Calculated properties

F-covered monoclinic HfO2(-111), 18.3 F atoms/nm², reaction Hf(acnac)2* + 2 F* → Hf vacancy + HfF2(acnac)2(g) (acnac = 4-iminopent-2-en-2-olate) at a top Hf atom (originally bonded to 6 F; already out on the surface, 6.3 Å from its lattice site), rebuilt surface geometry, in-plane cell area 1.31 nm²
functional: ωB97M-V//r2SCAN+rVV10
remark: not checked against measurements; the surface has many rebuilt forms, and lower ones may exist; the surface is metastable, as it has a lower form
desorption energy of the etching product: 4.03 eV